Computed values

## alpha-Al2O3 (R-3c), Os on Al's site, charge -2, spin 1/2, about C1 symmetry, nucleus: O with 3 Al at 1.74 to 1.89 Å and 1 Os at 2.39 Å, 2.39 Å from the atom with the most spin
HSE06 results
remark: this charge is never the stable one
¹⁷O Fermi contact term: -148 MHz
anisotropic ¹⁷O hyperfine coupling constant b (A∥ = a + 2b): -21.0 MHz
¹⁷O nuclear quadrupole coupling e²Qq/h: 2.14 MHz
quadrupolar asymmetry parameter η_Q: 0.46
net spin within the atom's Voronoi cell: 0.144 electrons
local s-channel spin population (PAW-sphere projection): 0.016 electrons